When a slab model of the orthorhombic Pca21 HfO2 (001) surface (free-standing, 6 cation layers) (polar axis along c, 1×2 cell, F⁻ adsorption on the positive face and F-for-O substitution on the negative face, 3 of each per 52 Å² cell) is calculated with r2SCAN+rVV10 (remark: not checked against measurements; includes the effect of the field from its faces' net charge; it may have no barrier to the lower form; only metastable), the surface excess stress per side of the slab, parallel to the 5.01 Å cell axis (negative if compressive) is 1.16 N/m, the excess in-plane normal force per unit width per face perpendicular to the 5.01 Å cell edge (positive in tension) is 0.75 N/m and the magnitude of the excess shear force per unit length per face along the 5.01 Å cell edge is 2.13 N/m.